Computed values

Calculations on I41/amd Mo2N(101)/P-3m1 MgBr2(0001) with r2SCAN+rVV10 with HSE06 band edges (remark: this method failed a lab check: a barrier's change between two metals on one substrate) yield an n-type SBH of 1.03 eV and a p-type SBH of 4.43 eV.
Calculations on O-terminated diamond(110) contacted by VB with r2SCAN with HSE06 band edges (remark: this method failed its lab check) yield an n-type SBH of 2.88 eV and a p-type SBH of 2.42 eV.
With r2SCAN with HSE06 band edges, we obtain for 4H-SiC(0001) contacted by IrGe (remark: this method failed its lab check) an n-type SBH of 1.73 eV and a p-type SBH of 1.41 eV.
Calculations on Pm-3m Cu3Au(110)/F-43m YNiSb(110) with r2SCAN+rVV10 with HSE06 band edges (remark: this method failed a lab check: a barrier's change between two metals on one substrate) yield an n-type SBH of 0.27 eV and a p-type SBH of 0.13 eV.